Computed values

Crystal	Space group	Case	Theory	Remark	Energy of formation [eV/atom]
In2AlGaO6	Cm	-	DFT-LDA	doubtful: it includes the strain energy of another functional's geometry	-2.24
CaScSe2	P4/nmm	-	DFT-LDA	doubtful: it includes the strain energy of another functional's geometry	-1.86
ZrW4Mo5	P4/mmm	-	PET-MAD-S 1.6 (machine-learned potential)	-	-0.01
LuSc3CS3	Amm2	-	r2SCAN meta-GGA	-	-1.89
Y2ScZn	P4mm	-	WC	doubtful: it includes the strain energy of another functional's geometry	-0.11
Zr2V3Ir	R-3m	-	DFT-LDA	-	-0.43
Bi2YInO6	Pc	-	r2SCAN-L	doubtful: it includes the strain energy of another functional's geometry	-2.03
MnPtGe	P-6m2	-	DFT (PBEsol)	-	-0.28
CaIrGaAl	C2/m	-	OFR2	doubtful: it includes the strain energy of another functional's geometry	-0.68
Ba2CaCdTi2Se8	Pm	-	DFT-LDA	doubtful: it includes the strain energy of another functional's geometry	-1.35
In2Al5GaSb2As6	Fmm2	-	DFT (PBEsol)	-	-0.26
PtAs	P63/mmc	-	DFT (PBEsol)	-	-0.26
TiNbFe4	P-3m1	-	r2SCAN meta-GGA	doubtful: it includes the strain energy of another functional's geometry	-0.02
SrCaPb4Sn2Te8	I4/mmm	-	HSE06 hybrid DFT	-	-0.76
Sr2TcO4	I4/mmm	-	r2SCAN meta-GGA	-	-2.58
Au4Li3	Immm	-	DFT-LDA	doubtful: it includes the strain energy of another functional's geometry	-0.47
AgHg2InS4	Cm	-	PET-MAD-S 1.6+D3(BJ) (machine-learned potential)	-	-0.42
La6PSb5	C2/m	-	PET-OMat-S (machine-learned potential)	-	-1.30
Ba3SiS5	P-43m	-	r2SCAN meta-GGA	-	-1.91
Ag2GeO3	Cmc21	-	MACE-MPA-0 (machine-learned potential)	-	-0.97
MoCoNi2Si5	I-4m2	-	DFT-LDA	doubtful: it includes the strain energy of another functional's geometry	-0.32
Ag3PSe4	Pmn21	-	DFT (PBEsol)	-	-0.07
Ru2Ni3Si5	Cmmm	-	DFT-LDA	doubtful: it includes the strain energy of another functional's geometry	-0.46
CsRb2Ag3BiSb	R3m	-	SCAN+rVV10	-	-0.36
Ga3Al2P2Sb3	R3m	-	HSE06 hybrid DFT	doubtful: it includes the strain energy of another functional's geometry	-0.32
Pd3Zn2Al2	R-3m	-	DFT-LDA	doubtful: it includes the strain energy of another functional's geometry	-0.63
Ta3NbFe12	Im-3m	-	SevenNet-0 (machine-learned potential)	-	-0.09
In3NSb2	I-4m2	-	DFT (PBEsol)	-	0.22
VMo	Fd-3m	-	mBEEF	doubtful: it includes the strain energy of another functional's geometry	-0.12
NiAuSnBi	P3m1	-	HSE06 hybrid DFT	doubtful: it includes the strain energy of another functional's geometry	-0.12
AlOCl	Pca21	sheet, 1 layer	r2SCAN+rVV10	-	-2.63
Pt2AuZn7	P3m1	-	DFT (PBEsol)	-	-0.24